single Pt adatom at a close-packed step on the Au(100) surface by r2SCAN+rVV10 (remark: this method missed its lab check on barriers; the search for paths was incomplete; the adatom is metastable, as it's lower once it enters or rearranges the surface; a saddle lies slightly off the traced path) → upper-terrace diffusion barrier (hopping) 1.214 eV, barrier to adatom hopping along the ascending step edge, on the lower terrace side 0.679 eV, Ea for step descent by hopping (initial state at the upper step edge) 1.531 eV, saddle-point energy for hopping down the step relative to the terrace-diffusion saddle point 0.237 eV, Ea for step descent by exchange (initial state at the upper step edge) 0.297 eV, excess energy of the exchange-descent transition state over the terrace-diffusion transition state -0.997 eV
single Zr atom adsorbed at the B step edge (triangular microfacet) of Cu(111) by r2SCAN+rVV10 (remark: this method missed its lab check on barriers; the adatom is metastable, as it's lower once it enters or rearranges the surface) → upper-terrace diffusion barrier (hopping) 0.032 eV, barrier to adatom hopping along the ascending step edge, on the lower terrace side 0.208 eV, Ea for step descent by hopping (initial state at the upper step edge) 0.994 eV, saddle-point energy for hopping down the step relative to the terrace-diffusion saddle point 0.962 eV, Ea for step descent by exchange (initial state at the upper step edge) 0.082 eV, excess energy of the exchange-descent transition state over the terrace-diffusion transition state 0.050 eV
a single Cr adatom at a B step (with a triangular microfacet) of Al(111) by DFT-PBEsol (remark: the same calculation in r2SCAN+rVV10 missed its lab check on barriers; the adatom is metastable, as it's lower once it enters or rearranges the surface; it may sink or react before it hops) → upper-terrace diffusion barrier (hopping) 0.077 eV, barrier to adatom hopping along the ascending step edge, on the lower terrace side 0.375 eV, Ea for step descent by hopping (initial state at the upper step edge) 0.400 eV, saddle-point energy for hopping down the step relative to the terrace-diffusion saddle point 0.378 eV, excess energy of the exchange-descent transition state over the terrace-diffusion transition state -0.023 eV
single Co adatom at a close-packed step on the Pt(100) surface by DFT-PBEsol (remark: the same calculation in r2SCAN+rVV10 missed its lab check on barriers) → upper-terrace diffusion barrier (hopping) 1.149 eV, barrier to adatom hopping along the ascending step edge, on the lower terrace side 0.841 eV, Ea for step descent by hopping (initial state at the upper step edge) 1.184 eV, saddle-point energy for hopping down the step relative to the terrace-diffusion saddle point 0.122 eV, Ea for step descent by exchange (initial state at the upper step edge) 0.842 eV, excess energy of the exchange-descent transition state over the terrace-diffusion transition state -0.220 eV
single Ti adatom at a close-packed step on the Ag(100) surface by RPBE (remark: the same calculation in r2SCAN+rVV10 missed its lab check on barriers; the adatom is metastable, as it's lower once it enters or rearranges the surface) → upper-terrace diffusion barrier (hopping) 0.542 eV, barrier to adatom hopping along the ascending step edge, on the lower terrace side 0.307 eV, Ea for step descent by hopping (initial state at the upper step edge) 0.822 eV, saddle-point energy for hopping down the step relative to the terrace-diffusion saddle point 0.349 eV, Ea for step descent by exchange (initial state at the upper step edge) 0.164 eV, excess energy of the exchange-descent transition state over the terrace-diffusion transition state -0.308 eV